We ran ωB97M-V//ωB97X-D3(BJ) on gaseous TaO(OH)(OtBu)2 (name: bis(tert-butoxo)(hydroxo)oxotantalum) and found that its O 2p contribution to the orbital from which the electron is removed in vertical ionisation is 69 %, its C 2p contribution to the orbital from which the electron is removed in vertical ionisation is 23 %, its H 1s contribution to the orbital from which the electron is removed in vertical ionisation is 4 % and its root-mean-square (RMS) radius of the orbital from which the electron is removed in vertical ionization is 2.5 Å.